DFT results

Compound	Symmetry	System	Functional	Remark	Result
BaIn4Bi2	C2/m	-	WC	-	N(E) within ~0.2 eV of EF 0.491 states/eV per atom
orthorhombic ZnNiPdCa2	Imm2	under biaxial strain of -1.5% in the (001) plane	HSE06	-	N(E) within ~0.2 eV of EF 0.336 states/eV per atom; energy difference ΔE with respect to the unstrained lattice 2.637 meV/atom; average in-plane stress (tensile positive) -1.448 GPa
rhombohedral Zn2Zr3Sc2	R3m	-	r2SCAN	doubtful: the average over energy may be far from the value at the Fermi level itself, and can even change the other way	N(E) within ~0.2 eV of EF 0.508 states/eV per atom
Co2NbSi2	I4/mmm	+2.4% biaxial strain in the (100) plane, other dimensions held	BLYP	-	N(E) within ~0.2 eV of EF 0.536 states/eV per atom
tetragonal Zn2AuMg	I-4m2	-	HSE06	-	N(E) within ~0.2 eV of EF 0.194 states/eV per atom; average Fermi velocity 12.72 10⁵ m/s
hexagonal Fe3SnGe2	P6/mmm	-	MS0	-	N(E) within ~0.2 eV of EF 0.528 states/eV per atom; spin polarisation of the electronic states near the Fermi level -4.73 %; largest local spin magnetic moment μ_spin 2.113 μB
tetragonal CoIrSrSi2	I-4m2	-	optPBE-vdW	-	N(E) within ~0.2 eV of EF 0.360 states/eV per atom
NbCoGa2	P4/mmm	-	r²SCAN+rVV10	-	N(E) within ~0.2 eV of EF 0.371 states/eV per atom; average Fermi velocity 5.370 10⁵ m/s; spin polarisation of the electronic states near the Fermi level -1.64 %; largest local spin magnetic moment μ_spin 0.810 μB
InGaPSb	Pmn21	on the lattice of InGaAsSb	r2SCAN	-	N(E) within ~0.2 eV of EF 0.015 states/eV per atom
beta1-AlCu3	-	uniaxial strain ε = -1% along [001]	HSE06	-	N(E) within ~0.2 eV of EF 0.221 states/eV per atom; average Fermi velocity 14.38 10⁵ m/s
trigonal Zn2SrGe2	P-3m1	in the SrSn2Ge2 lattice	HSE12	-	N(E) within ~0.2 eV of EF 0.409 states/eV per atom
L12 Cu3Pd	Pm-3m	pressurized to 3 GPa	LDA (VWN)	-	N(E) within ~0.2 eV of EF 0.386 states/eV per atom; average Fermi velocity 6.878 10⁵ m/s